Calculated properties

Crystal  System  Functional  Remark  Zirconium 3d5/2 core-electron binding energy shift (ΔCEBE) from the same level in the substrate [eV]
clean m-ZrO2(-111)  surface Zr atom (bonded to 6 O, and to Cl of the adsorbate; 1.1 Å below the adsorbate-free surface's top heavy atom; one of 2 alike) beside intact adsorbed TaCl5, areal coverage of 0.75 per square nanometer  PBEsol ΔSCF on r2SCAN+rVV10 geometries  its lab check passed, but had no case like this; less sure for a transition metal in a compound  0.05